Simulation summary

PET-MAD-S 1.6 (machine-learned potential) run on InAlCTe (space group R3m), (11-20) surface, 7.7 Å film finished: surface energy = 0.75 J/m2